Calculated properties

Within DFT-r2SCAN, Si at the Σ13 (510)[001] symmetric tilt grain boundary in bcc W (interstitial, 3.91 solute atoms per nm²) is found to have a shortest Si-W distance of 2.50 Å, a Bader charge of the Si solute of -0.57 e and an expansion normal to the boundary, relative to the clean one of 0.33 Å.